[PBEsol on HSE06 geometries] rutile germanium dioxide, substitutional Al impurity at the Ge site (AlGe), charge 0, spin 1/2, about Cs symmetry, nucleus: Ge with 6 O at 1.83 to 2.02 Å, 2.02 Å from the atom with the most spin: CQ(⁷³Ge) = -11.5 MHz, Voronoi spin population of the atom = -0.004 electrons
[DFT (r2SCAN)] amorphous oxide of In and Zn in the atomic ratio 1:5, Zn atom (bonded to 4 O; 3.61 Å from the defect) at an O vacancy holding one H (charge +1; as H on metal; the missing O was bonded to 4 Zn; nearest metals Zn at 2.0 Å, Zn at 2.1 Å, Zn at 2.2 Å, Zn at 2.6 Å and Zn at 3.6 Å) (remark: such values missed their lab check; a learned potential made the glass; includes a lasting rearrangement of the glass): ⁶⁷Zn quadrupolar coupling constant C_Q = 23.3 MHz, quadrupole asymmetry parameter η = 0.31
[DFT (r2SCAN)] amorphous oxide of In and Zn in the atomic ratio 1:3, O atom (bonded to 1 In and 3 Zn; 3.72 Å from the defect) at interstitial H (charge +1; as a hydroxyl; nearest metals Zn at 2.4 Å, Zn at 2.4 Å, Zn at 2.4 Å, In at 2.5 Å and In at 2.7 Å) (remark: such values missed their lab check; a learned potential made the glass): electric quadrupole coupling constant C_Q of the O-17 nucleus = 2.05 MHz, quadrupole asymmetry parameter η = 0.79
[HSE06-D3(BJ)//r²SCAN+rVV10 with a ωB97M-V cluster correction] Si(110) with a single fluorine atom chemisorbed on each first-layer silicon atom, etch step (*Si)(*SiF)2SiF + H2O(g) → (*Si)(*SiF)SiF(OH) + *SiHF (H2O breaking the Si-Si chain bond), 1.25 nm² slab model (remark: r2SCAN+rVV10 missed its lab check on barriers): ΔE‡ relative to the adsorbed reactants = 3.15 eV, transition-state energy relative to the separated reactants = 2.78 eV, back-reaction barrier = 2.99 eV